Simulation summary

formula & symmetry & case & method & remark & result \\
\hline
Cd$_{3}$Hg$_{2}$S$_{3}$Se$_{2}$ & R3m & -1.5% equibiaxial strain in (0001), other strain components zero & PET-MAD-S 1.6+D3(BJ) (machine-learned potential) & without LO-TO splitting & maximum zone-center phonon frequency (no LO-TO splitting) 300 cm⁻¹ \\
MnVC2 & P-6m2 & - & MACE-MPA-0 (machine-learned potential) & - & Hill shear modulus 96.42 GPa; polycrystalline Young's modulus (Hill) 259.9 GPa; C$_{11}$ 406.6 GPa; C$_{12}$ 209.8 GPa; C$_{13}$ 202.6 GPa; C$_{33}$ 537.8 GPa \\
MgCuW$_{2}$O$_{8}$ & P2 & - & CHGNet 0.3.0 (machine-learned potential) & - & lowest zone-center optical phonon frequency (negative if imaginary) 68.32 cm⁻¹ \\
TlGaSeTe & C2 & - & DFT-PBE & - & distance from selenium to the closest atom in its first coordination shell 2.480 Å; d$_{max}$ from Se to its first coordination shell 2.904 Å \\